First-principles data

Compound & Space group & Functional & Remark & Y$_2$O$_3$–In$_2$O$_3$ mixing energy (C2/m endmembers as reference) [meV atom⁻¹] \\
\hline
Y$_4$In$_2$O$_9$ & Cm, #8 & DFT-LDA & doubtful: it includes the strain energy of another functional's geometry & 32.94 \\